{"compound": "Hf2Ni3Rh3 intermetallic", "space_group": "Pmmm", "method": "r2SCAN", "highest magnetic moment on any atom [Bohr magnetons]": 0.55, "Js [T]": 0.19, "absolute DOS spin polarization at EF [%]": 41, "energy gain of the FM state over the most stable alternative spin configuration [meV per magnetic atom]": 36}